Calculated properties

At the harmonic transition-state theory on optB88-vdW//rev-vdW-DF2 level, Ru(acac)2(CO)2* -> Ru(CH3C(O)CHC(CH2)O)(acac)(CO)2* + H* on Ru(0001), O precoverage 5.0 per nm² (1.59 nm² cell, acac: acetylacetonate) (remark: the same calculation in rev-vdW-DF2 missed its lab check on clean surfaces' barriers; may be too fast, as any rise to the separated fragments isn't counted) shows a decadic logarithm of the forward rate coefficient in s⁻¹ at 200 °C of 11.7, a decadic logarithm of the forward rate coefficient in s⁻¹ at 300 °C of 11.8 and a decadic logarithm of the forward rate coefficient in s⁻¹ at 400 °C of 11.9.